First-principles data

Calculations on the loss of one O atom from adsorbed O₃ to the Rh(211) surface, leaving O₂* and O*, at an oxygen precoverage of 7.5 atoms per nm² (1.07 nm² surface supercell) with harmonic transition-state theory on RPBE//rev-vdW-DF2 (remark: an adsorbed state may be short-lived; the layer rearranges into a higher form than its reference, and a lower one may exist; no saddle, as the path falls straight to the products) yield a log10 of the backward rate constant in site⁻¹ s⁻¹ at 300 °C and unit coverages of -5.7.
With harmonic transition-state theory on rev-vdW-DF2, we obtain for Si₃H₈* + F* → SiH₃SiH₂SiH₂* + HF* on Si-terminated tetragonal MoSi₂(112) at a precoverage of 14.5 F/nm² (1.24 nm² surface supercell) (remark: this method missed its lab check on clean surfaces' barriers; the surface itself rearranges; an adsorbed state may be short-lived; the layer rearranges into a higher form than its reference, and a lower one may exist; the layer has a lower arrangement that the search missed; the barrier may be far too high, as the path may not begin at the reactant's lowest pose; may include a further rebuilding of the surface) a log10 of the backward rate constant in site⁻¹ s⁻¹ at 300 °C and unit coverages of -5.5.
With harmonic transition-state theory on r2SCAN+rVV10//rev-vdW-DF2, we obtain for the reaction Ti(CH3)2* → Ti(CH3)* + CH3* on Si-terminated C49-TiSi2(021) (axes a < c < b) (remark: the same calculation in rev-vdW-DF2 missed its lab check on barriers) a log10 of the backward rate constant in site⁻¹ s⁻¹ at 300 °C and unit coverages of 6.6.
Calculations on adsorbed Si₃H₈ → adsorbed SiH₃SiH₂SiH₂ + adsorbed H on Ni/Si-terminated NiSi(111) bearing 1.9 acac ligands per nm² (1.54 nm² cell, acac: acetylacetonate) with harmonic transition-state theory on optB88-vdW//rev-vdW-DF2 (remark: the same calculation in rev-vdW-DF2 missed its lab check on clean surfaces' barriers) yield a log10 of the backward rate constant in site⁻¹ s⁻¹ at 300 °C and unit coverages of 1.4 and a log10 of the reactive sticking coefficient at 300 °C, neglecting site blocking by the layer of -2.1.
Calculations on the reaction IrCp(CO)2* → Ir(cyclo[CCHCHCHCH])(CO)2* + H* on Si-terminated IrSi(011) (axes b < a < c) with harmonic transition-state theory on optB88-vdW//rev-vdW-DF2 (remark: the same calculation in rev-vdW-DF2 missed its lab check on barriers; an adsorbate's ring lies on the surface, and has nearly left its metal) yield a log10 of the backward rate constant in site⁻¹ s⁻¹ at 300 °C and unit coverages of 2.9.
Calculations on the elementary step SiH₃CH₃* → CH₃* + SiH₃* on the Si-terminated tetragonal WSi₂(112) slab bearing 14.5 additional Si adatoms per nm² (1.24 nm² surface supercell) with harmonic transition-state theory on r2SCAN+rVV10//rev-vdW-DF2 (remark: the same calculation in rev-vdW-DF2 missed its lab check on clean surfaces' barriers; the surface itself rearranges; an adsorbed state may be short-lived; the layer rearranges into a lower form than its reference; the search may have missed a lower arrangement of the layer) yield a log10 of the backward rate constant in site⁻¹ s⁻¹ at 300 °C and unit coverages of -17.1.
With harmonic transition-state theory on rev-vdW-DF2, we obtain for the reaction SiH3CH3* → CH3* + SiH3* on Si-terminated CoSi2(111) precovered with 5.4 Co per nm² (1.12 nm² cell) (remark: this method missed its lab check on clean surfaces' barriers; the program warned about an electronic state; only an estimate, as no saddle converged) a log10 of the backward rate constant in site⁻¹ s⁻¹ at 300 °C and unit coverages of 2.7.
With harmonic transition-state theory on RPBE//rev-vdW-DF2, we obtain for the reaction Al(C2H5)(MeCp)* → Al(C2H5)* + (MeCp)* on Al-terminated D023-ZrAl3(110) (remark: no saddle, as the path falls straight to the products) a log10 of the backward rate constant in site⁻¹ s⁻¹ at 300 °C and unit coverages of 7.9.
Calculations on the reaction SiH3N(C(CH3)(NCH(CH3)2))(CH(CH3)2)* → SiH2N(C(CH3)(NCH(CH3)2))(CH(CH3)2)* + H* on Co(0001) with harmonic transition-state theory on RPBE//rev-vdW-DF2 (remark: the path may rise further; it probably has a faster way to split; only an estimate, as no saddle converged; further bonds break past the saddle) yield a log10 of the backward rate constant in site⁻¹ s⁻¹ at 300 °C and unit coverages of -0.9 and a log10 of the reactive sticking probability at 300 °C of -17.4.
Calculations on the elementary step *Ru(tmm)(CO)₂ → *Ru(CO)₂ + *tmm over Ru(0001) (tmm: trimethylenemethane) with harmonic transition-state theory on RPBE//rev-vdW-DF2 (remark: a ligand is bound by another atom than usual; the saddle has no imaginary mode on a rigid slab) yield a log10 of the backward rate constant in site⁻¹ s⁻¹ at 300 °C and unit coverages of 5.1.
With harmonic transition-state theory on RPBE//rev-vdW-DF2, we obtain for the reaction H2O* + I* → HI* + OH* on Al-terminated NiAl(100) (remark: no saddle was found on the path) a log10 of the backward rate constant in site⁻¹ s⁻¹ at 300 °C and unit coverages of 12.9.
With harmonic transition-state theory on rev-vdW-DF2, we obtain for the dissociation of adsorbed Al(CH₃CH(CH₂)CH₃)3Cl into adsorbed Al(CH₃CH(CH₂)CH₃)3 and Cl on Al-terminated RuAl(100) (remark: this method missed its lab check on barriers) a log10 of the backward rate constant in site⁻¹ s⁻¹ at 300 °C and unit coverages of 4.8.
Calculations on the reaction HCOOH* → HCO* + OH* on Ir(111) precovered with 1.9 hfac per nm² (1.61 nm² cell, hfac: hexafluoroacetylacetonate) with harmonic transition-state theory on RPBE//rev-vdW-DF2 (remark: the layer rearranges into a higher form than its reference, and a lower one may exist) yield a log10 of the backward rate constant in site⁻¹ s⁻¹ at 300 °C and unit coverages of 8.0.
With harmonic transition-state theory on r2SCAN+rVV10//rev-vdW-DF2, we obtain for Si₃H₈(ads) → SiH₃SiHSiH₃(ads) + H(ads) on iPr-dad-precovered (0.6 nm⁻²) Co/Si-terminated CoSi(100) (1.56 nm² cell, iPr-dad: 1,4-diisopropyl-1,4-diazabutadiene) (remark: the same calculation in rev-vdW-DF2 missed its lab check on clean surfaces' barriers; the slab's lower magnetic state isn't used) a log10 of the backward rate constant in site⁻¹ s⁻¹ at 300 °C and unit coverages of 4.5 and a log10 of the reactive sticking coefficient at 300 °C, neglecting site blocking by the layer of 0.0.
With harmonic transition-state theory on rev-vdW-DF2, we obtain for the reaction MoCp(CO)2(NO)* + O* → MoCp(CO)(NO)* + CO2* on Mo(111) (remark: this method missed its lab check on barriers; a much lower path may exist; the path's real top is probably higher; only an estimate, as no saddle converged) a log10 of the backward rate constant in site⁻¹ s⁻¹ at 300 °C and unit coverages of -7.6.
Calculations on the surface reaction BBr₃_ads → BBr₂_ads + Br_ads on single-crystal W(110) with harmonic transition-state theory on RPBE//rev-vdW-DF2 (remark: the saddle is mainly another motion than the bond's breaking) yield a log10 of the backward rate constant in site⁻¹ s⁻¹ at 300 °C and unit coverages of -11.6.
With harmonic transition-state theory on rev-vdW-DF2, we obtain for Si₃H₈(ads) → SiH₃SiH₂(ads) + SiH₃(ads) on TaSi₂(101̄2) (Si termination, Br precoverage 7.9 nm⁻²) (1.53 nm² surface supercell) (remark: this method missed its lab check on clean surfaces' barriers; the surface itself rearranges; an adsorbed state may be short-lived; the layer has a lower arrangement that the search missed; the layer rearranges into a higher form than its reference, and a lower one may exist; may include a further rebuilding of the surface; only an estimate, as no saddle converged) a log10 of the backward rate constant in site⁻¹ s⁻¹ at 300 °C and unit coverages of 2.7.
With harmonic transition-state theory on rev-vdW-DF2, we obtain for the reaction CH3Br* → CH3* + Br* on Sc/Si-terminated ScSi(010) (axes c < a < b) (remark: this method missed its lab check on barriers) a log10 of the backward rate constant in site⁻¹ s⁻¹ at 300 °C and unit coverages of -9.9 and a log10 of the reactive sticking probability at 300 °C of 0.0.
Calculations on the decomposition of adsorbed Mo(NH)(CO)₃ to adsorbed Mo(CO)₃ and NH over the Mo/N-terminated (001) surface of β-Mo₂N with harmonic transition-state theory on optB88-vdW//rev-vdW-DF2 (remark: the same calculation in rev-vdW-DF2 missed its lab check on barriers; a ligand is bound by another atom than usual) yield a log10 of the backward rate constant in site⁻¹ s⁻¹ at 300 °C and unit coverages of 9.4.
With harmonic transition-state theory on rev-vdW-DF2, we obtain for the elementary step HfCl₄(ads) + SiI₃(ads) → HfCl₃(ads) + SiClI₃(ads) on Si-terminated HfSi(210) (b < c < a axis setting) (remark: this method missed its lab check on barriers; an adsorbate has partly split; a pose with a barely broken bond is lower; close to its periodic image, so may depend on the cell's size; the barrier may be too low, as DFT didn't follow the whole path; a much lower path may exist) a log10 of the backward rate constant in site⁻¹ s⁻¹ at 300 °C and unit coverages of 2.9.
With harmonic transition-state theory on r2SCAN+rVV10//rev-vdW-DF2, we obtain for the reaction Pt(CH3)(Cp)* → Pt(CH3)* + (Cp)* on Pt(111) (remark: the same calculation in rev-vdW-DF2 missed its lab check on barriers; the saddle has no imaginary mode on a rigid slab) a log10 of the backward rate constant in site⁻¹ s⁻¹ at 300 °C and unit coverages of 7.0.
Calculations on the reaction Ir(C₂H₄)* → Ir* + C₂H₄* on Al/Ir-terminated IrAl(110) precovered with 5.9 AlCl per nm² (1.02 nm² surface supercell) with harmonic transition-state theory on rev-vdW-DF2 (remark: this method missed its lab check on clean surfaces' barriers; an adsorbed state may be short-lived; the layer rearranges into a higher form than its reference, and a lower one may exist; only an estimate, as no saddle converged) yield a log10 of the backward rate constant in site⁻¹ s⁻¹ at 300 °C and unit coverages of -1.0.